Calculated properties

At the PET-MAD (a learned potential) level, silicon diffusion from Si²⁺ via O to Si⁴⁺ in model A of the Si(001)/SiO2 interface (across-type hop 17, ∠Si–O–Si = 144°) shows a defect formation energy relative to the atom in c-Si of 2.41 eV and a reaction energy ΔE for the diffusion step of 0.674 eV.
At the PET-MAD (a learned potential) level, Pb hopping along Si⁰-Si³⁺-O at a Si(110)/SiO2 interface, model C (entry 1: Si-Si 2.43 Å, Si-O-Si 123°) at +3.2% strain shows a defect formation energy relative to the atom in c-Si of 0.185 eV and a reaction energy ΔE for the diffusion step of 1.33 eV.
According to PET-MAD (a learned potential), Ge hopping along Si³⁺-O-Ge(for Si⁴⁺) at a Si(110)/SiO2 interface, model C (across 13: Si-O-Si 136°) at +3.2% strain has a defect formation energy relative to the atom in c-Si of 2.97 eV and a reaction energy ΔE for the diffusion step of -1.75 eV.
According to r²SCAN (CP2K, on a learned potential's structure), B hopping along Si³⁺-Si³⁺-O at a Si(001)/SiO2 interface, model B (entry 2: Si-Si 2.26 Å, Si-O-Si 125°) has a defect formation energy relative to the atom in c-Si of 4.74 eV and a reaction energy ΔE for the diffusion step of -2.97 eV.
At the HSE06 (VASP, on relaxed structures) level, the Ar atom migrating along Si(0)–Si(II)–O in Si(001)–SiO2 interface model A (entry 15, 2.34 Å Si–Si bond, 138° Si–O–Si angle) strained by +5.0% shows a defect formation energy relative to the atom in c-Si of -1.27 eV and an E_mig of 0.439 eV.
According to HSE06 hybrid DFT, O hopping along O-Si⁴⁺-O in amorphous SiO2, model E (around 1: Si-O-Si 112° and 160°) has a defect formation energy relative to the atom in c-Si of 4.86 eV, a reaction energy ΔE for the diffusion step of -0.259 eV and an E_mig of 2.46 eV.
According to PET-MAD (a learned potential), the Si(110)/SiO2 interface (model C) with an atom of phosphorus migrating along Si³⁺–O–Si⁴⁺ (bridge 5, bridging angle 132°) has a defect formation energy relative to the atom in c-Si of 3.23 eV and a reaction energy ΔE for the diffusion step of 0.355 eV.
At the HSE06 (CP2K, on a learned potential's structure) level, Si diffusion via Si⁰-C-O (C on the Si⁺ site) in SiO2/Si(110) interface model G (entry 55, d(Si-Si) = 2.34 Å, ∠Si-O-Si = 150°) at strain ε = +1.0% shows a defect formation energy relative to the atom in c-Si of 2.55 eV and a reaction energy ΔE for the diffusion step of -2.43 eV.
According to r²SCAN (CP2K, relaxed, force limit: 0.015), a-SiO2 model D with K hopping by the O-Si(IV)-O route around site 16 (Si-O-Si = 115° and 123°) has a defect formation energy relative to the atom in c-Si of -5.23 eV and a reaction energy ΔE for the diffusion step of 0.822 eV.
At the HSE06 (VASP, on relaxed structures, mesh: 4) level, the As atom migrating along Si(0)–Si(II)–O in Si(111)–SiO2 interface model A (entry 8, 2.41 Å Si–Si bond, 130° Si–O–Si angle) strained by -2.0% shows a defect formation energy relative to the atom in c-Si of 2.26 eV and a reaction energy ΔE for the diffusion step of 0.873 eV.
According to PET-MAD (a learned potential), amorphous SiO2 model A with Cs migrating along NH-Si(IV)-O around site 116 (NH substituted for one O, Si-O-Si angles 154° and 141°) has a defect formation energy relative to the atom in c-Si of -8.93 eV and an E_mig of 4.26 eV.
At the PET-MAD (a learned potential) level, the lead atom migrating via Si⁰–Ge–O, where germanium replaces Si³⁺, in model A of the Si(110)–SiO2 interface (entry no. 1, Si–Si distance 2.33 Å, Si–O–Si angle 125°) shows a defect formation energy relative to the atom in c-Si of 2.56 eV and a reaction energy ΔE for the diffusion step of -1.79 eV.
According to PET-MAD (a learned potential), Sb diffusion along the Si²⁺-O-Si⁴⁺ path (across 27, Si-O-Si bond angle 160°) at a rough SiO2/Si(001) interface strained by -4.0% has a defect formation energy relative to the atom in c-Si of 3.83 eV and an E_mig of 0.485 eV.
According to HSE06 hybrid DFT, Al migrating via a 137° Si⁴⁺-O-Si⁴⁺ linkage (across linkage 27) in model B of the amorphous SiO2 network has a defect formation energy relative to the atom in c-Si of 2.37 eV, a reaction energy ΔE for the diffusion step of -0.00486 eV and an E_mig of 0.569 eV.
At the r²SCAN (VASP, relaxed, arrangements: 3) level, carbon diffusing via Si⁰–Si³⁺–O at the SiO2/Si(110) interface strained by -5.6% (model A, entry 8: d(Si–Si) = 2.34 Å, ∠Si–O–Si = 134°) shows a defect formation energy relative to the atom in c-Si of 0.344 eV and a reaction energy ΔE for the diffusion step of 4.17 eV.
According to PET-MAD (a learned potential), the C diffusion step along (NH)_O–Si⁴⁺–O in Si(001)/SiO2 interface model B at a strain of +4.0% (around site 12, ∠Si–O–Si = 138° and 133°) has a defect formation energy relative to the atom in c-Si of 3.43 eV and a reaction energy ΔE for the diffusion step of 0.716 eV.